When Cl at the Σ5 (001) twist GB in bcc Mo (X_Mo substitutional at the GB, distance to GB plane 0.2 Å, one X atom per 0.99 nm²) is calculated with DFT (r2SCAN) (remark: this method missed its lab check), the segregation energy from a substitutional site in bulk Mo (negative if bound) is -2.11 eV.